Computed values

CaAl2C2 (P-3m1, #164)
functional: r²SCAN
calculated density: 3.03 g/cm3
energy above the convex hull of competing phases: -90 meV atom⁻¹
E_coh: 5.26 eV per atom

LiO2 (Cccm)
functional: r²SCAN
calculated density: 1.86 g/cm3
energy above the convex hull of competing phases: 89 meV atom⁻¹
E_coh: 3.34 eV per atom

La3Mg (I4/mmm)
functional: r²SCAN
calculated density: 5.48 g/cm3
E_coh: 3.42 eV per atom
density of states at the Fermi level: 1.178 per eV per atom

Os2O3Br4 (Pmmm, #47)
functional: vdW-DF-cx
calculated density: 6.72 g/cm3
energy above the convex hull of competing phases: 5 meV atom⁻¹
density of states at the Fermi level: 0.67 per eV per atom

BaY2(O2)F6 (C2/m, #12)
functional: r2SCAN+rVV10
calculated density: 4.73 g/cm3
energy above the convex hull of competing phases: 105 meV atom⁻¹
E_coh: 5.86 eV per atom

MnBe2B2 (C2/m, #12)
functional: r²SCAN
calculated density: 3.62 g/cm3
energy above the convex hull of competing phases: 238 meV atom⁻¹
E_coh: 4.64 eV per atom
density of states at the Fermi level: 0.29 per eV per atom

ZnBe3Te4 (I-42m, #121)
functional: r2SCAN+rVV10
calculated density: 5.27 g/cm3
energy above the convex hull of competing phases: 10 meV atom⁻¹
E_coh: 3.39 eV per atom

Ag3PbGe4P6 (Fmm2, #42)
functional: r²SCAN
calculated density: 5.78 g/cm3
energy above the convex hull of competing phases: -1 meV atom⁻¹
E_coh: 3.43 eV per atom

Cs4ZnSb2 (R-3m)
functional: r2SCAN+rVV10
calculated density: 3.88 g/cm3
energy above the convex hull of competing phases: -40 meV atom⁻¹
E_coh: 2.07 eV per atom

TiGeTe (P4/nmm, #129)
functional: r2SCAN+rVV10
calculated density: 7.14 g/cm3
E_coh: 4.46 eV per atom
density of states at the Fermi level: 0.267 per eV per atom

FeZn3 (P63/mmc)
functional: r²SCAN
calculated density: 7.93 g/cm3
energy above the convex hull of competing phases: 53 meV atom⁻¹
E_coh: 2.24 eV per atom
density of states at the Fermi level: 0.34 per eV per atom

Ti9B2N8 (R-3m, #166)
functional: r²SCAN
calculated density: 5.29 g/cm3
energy above the convex hull of competing phases: 15 meV atom⁻¹
E_coh: 6.68 eV per atom
density of states at the Fermi level: 0.38 per eV per atom

RhBe2Al4 (Cmcm)
functional: r²SCAN
calculated density: 3.96 g/cm3
E_coh: 4.24 eV per atom
density of states at the Fermi level: 0.181 per eV per atom

LiTl2ZnScTe4 (R3m, #160)
functional: r²SCAN
calculated density: 6.31 g/cm3
E_coh: 3.09 eV per atom

BaSrMgWN4 (P21/m, #11)
functional: r²SCAN
calculated density: 6.26 g/cm3
energy above the convex hull of competing phases: 5 meV atom⁻¹
E_coh: 5.23 eV per atom

HgCd2BeTe4 (Pmn21)
functional: r2SCAN+rVV10
calculated density: 6.32 g/cm3
energy above the convex hull of competing phases: 16 meV atom⁻¹
E_coh: 2.56 eV per atom